We ran r2SCAN meta-GGA on the (001) surface of Rb2Mn3O4 [Ibam] (remark: may be polar) and found that its γ_surf is 1.1 J/m^2.
We ran r²SCAN+rVV10 on Hf2Se3S3 [Pm] and found that its compression modulus is 39 GPa.
We ran r2SCAN meta-GGA on InSi3C3N [Pm] and found that its crystallographic density Dx is 4.56 g/cm^3, its decomposition energy (negative if stable) is 227 meV per atom and its cohesive energy (E_coh) is 5.72 eV/atom.
We ran r²SCAN, on the structure from HSE06 on Na2SeO4 [Fddd] and found that its optical relative permittivity at the r²SCAN level is 2.34.
When the scandium aluminum germanide ScAl2Ge2 [P-3m1] is calculated with r²SCAN, with independent particles, the imaginary part of the film's refractive index at 193 nm is 2.66, the 193 nm refractive index (RI) of the film is 0.91 and the film thickness required to reach an optical density of 3 at 193 nm is 42 nm.
We ran r2SCAN meta-GGA on the (0001) surface of TiVGeC [P-3m1] and found that its γ_surf is 2.6 J/m^2.
When BaGa2As2O7 [Pnma] is calculated with r2SCAN meta-GGA, the shear modulus is 18 GPa and the tensile modulus is 45 GPa.
When the indium aluminum arsenide InAl7As8 [F-43m] is calculated with r²SCAN+rVV10, the phonon thermal conductivity κph in the direction where it is highest, from the Boltzmann equation with r2SCAN at 300 K is 35.88 W/m-K and the relative increase in κph at T = 300 K with all elements monoisotopic (r²SCAN including dispersion forces) is 0.23 %.
We ran HSE06 hybrid DFT on NdSiBO5 [P31] (remark: 4f levels left out) and found that its theoretical Eg (direct) is 7.29 eV.
When Hf2AlN MAX phase is calculated with the bands' velocities (r²SCAN, with PBEsol's spin-orbit correction), the Drude plasma energy at the r2SCAN level, with any correction for the spin-orbit interaction is 4.26 eV.
We ran GGA-PBEsol on the (111) surface of RuSn4 [Ccce] and found that its work function φ is 4.2 eV.
When NiGeTeO6 [P42nm] (gap: HSE06, wavelength: 413, thickness: 200) is calculated with r²SCAN+U with independent particles and HSE06's gap, the spread of the absorption onset energy E_onset between polarisations is 0.42 eV, the abs. coeff. (413 nm) is 0.11 per μm, the maximum theoretical power conversion efficiency (PCE) of a solar absorber layer 200 nm thick is 1.1 % and the ε∞ (IPA) is 4.10.
When the (0001) surface of HgGa4As4Se [R3m] is calculated with r²SCAN+rVV10, the γ_surf is 0.8 J/m^2.
We ran r²SCAN+DMFT at 600 K, paramagnetic, with an assumed rate for phonons on O3-NaTiO2 (remark: with mostly assumed scattering) and found that its DMFT resistivity at 600 K is 98 μΩ cm.
When chalcopyrite AgAlTe2 is calculated with Boltzmann equation in r²SCAN, the Wigner coherence term as a fraction of the total lattice thermal conductivity at 300 K (r2SCAN, Boltzmann transport) is 4.93 %, the r2SCAN Boltzmann-transport lattice thermal conductivity anisotropy (highest/lowest direction) at 300 K is 1.04, the smallest principal value of the lattice thermal conductivity tensor at 300 K from the Boltzmann transport equation with r²SCAN is 1.58 W/m-K, the ⟨Γ/ω⟩ (phonon BTE, r2SCAN, 300 K) is 2.56 % and the average κL (r2SCAN, 300 K) is 1.6 W/m-K.
When Mg2GeO4 [Fd-3m] is calculated with harmonic phonons in HSE06 (as a correction to r²SCAN's), the ⟨ωph⟩ (HSE06) is 426 1/cm, the zero-point vibrational energy calculated with HSE06 is 79.2 meV per atom, the minimum phonon frequency over cell-doubling q-points from HSE06 (negative values denote imaginary frequencies) is 146 1/cm, the HSE06 maximum phonon frequency ω_max is 811 1/cm, the HSE06-calculated single-axis √⟨u²⟩ of O at T = 0 K is 0.0504 Å and the ⟨F⟩_O (HSE06) is 258 N/m.
When the copper indium sulfide CuIn5S8 [F-43m] is calculated with r²SCAN+rVV10, the shear modulus is 29 GPa and the tensile modulus is 77 GPa.
We ran r²SCAN+rVV10 on the (101) surface of As2TeSe2 [C2/m] and found that its γ_surf is 0.2 J/m^2.
When Al5As3S3 [Pmm2] is calculated with r2SCAN meta-GGA, the shear modulus is 30 GPa and the tensile modulus is 75 GPa.
When Fe3P [Fm-3m] is calculated with r2SCAN meta-GGA, the hyperbolic window width ΔE is 0.00 eV, the CIELAB chroma is 10, the CIE L* is 84.5, the a* is -7, the b* value is 8 and the lowest plasma energy ħω_p over all polarisations is 6.10 eV.
When the (011) surface of NaLa2TaO6 [P21/c] is calculated with r2SCAN meta-GGA, the γ_surf is 1.0 J/m^2.
When Ga2GeS [I-42d] is calculated with HSE06 hybrid DFT, the theoretical Eg (direct) is 1.65 eV and the theoretical energy gap including spin-orbit interaction is 1.62 eV.
We ran r2SCAN meta-GGA on Ra3MoO6 [Fm-3m] and found that its crystallographic density Dx is 7.90 g/cm^3 and its cohesive energy (E_coh) is 5.31 eV/atom.
When Al2Ge4O11 [P-1] is calculated with r²SCAN+rVV10, the formation energy is -2.2 eV/atom.
We ran r2SCAN meta-GGA on the potassium zinc antimonide KZnSb [P63/mmc] and found that its r2SCAN phonon thermal conductivity in the a direction at 300 K from Boltzmann transport theory is 3.87 W/m-K, its r2SCAN lattice thermal conductivity κL in the b direction at 300 K from the phonon Boltzmann equation is 3.87 W/m-K, its lattice thermal conductivity along the c axis at 300 K (BTE, r2SCAN) is 0.93 W/m-K, its phonon MFP at 50% of cumulative κL at 300 K from the Boltzmann transport equation with r2SCAN is 22.7 nm, its isotopically pure average lattice thermal conductivity at 300 K (r2SCAN, BTE) is 2.93 W/m-K and its τ_4ph⁻¹/τ_tot⁻¹ for heat-carrying modes (r2SCAN-BTE, T = 300 K) is 17.0 %.
When the Ru-Mn-Al compound Ru2MnAl [Fm-3m] is calculated with r2SCAN meta-GGA, the crystallographic density Dx is 8.97 g/cm^3, the decomposition energy (negative if stable) is -40 meV per atom, the cohesive energy (E_coh) is 5.34 eV/atom and the DOS(EF) is 0.41 per eV per atom.
When the strontium lanthanum silicide SrLaSi4 [I-4m2] is calculated with r2SCAN meta-GGA, the shear modulus is 48 GPa and the tensile modulus is 117 GPa.
We ran r2SCAN meta-GGA on the scandium ruthenium boride ScRuB2 [Pnma] and found that its volume per atom is 11 Å³ per atom.
We ran r²SCAN+rVV10 on the rubidium sodium tantalum oxide RbNaTa2O6 [P4/mmm] and found that its formation energy is -2.9 eV/atom.
When the calcium lanthanum molybdenum oxide CaLa4Mo2O12 [C2/m] (temperature: 300) is calculated with r²SCAN+U, the largest principal value of the r2SCAN+U BTE lattice thermal conductivity tensor at 300 K is 6.32 W/m-K, the average lattice thermal conductivity of the isotopically pure crystal at 300 K (BTE, r2SCAN+U) is 5.15 W/m-K, the four-phonon scattering fraction for heat-carrying modes at 300 K from the Boltzmann transport equation with r2SCAN+U is 3.9 %, the r2SCAN+U BTE phonon MFP at 50% thermal conductivity accumulation at 300 K is 45.0 nm, the lattice thermal conductivity along the a axis at 300 K from the Boltzmann transport equation with r2SCAN+U is 4.61 W/m-K and the lattice thermal conductivity along the b axis at 300 K (BTE, r2SCAN+U) is 6.32 W/m-K.
When Be2Sn2AsP3 [C2] is calculated with HSE06 hybrid DFT, the theoretical Eg (direct) is 1.59 eV.
We ran r2SCAN meta-GGA on the barium vanadium oxide Ba2V2O7 [P-1] (remark: without LO-TO splitting) and found that its highest phonon wavenumber at q = 0 (without LO–TO splitting) is 935 1/cm.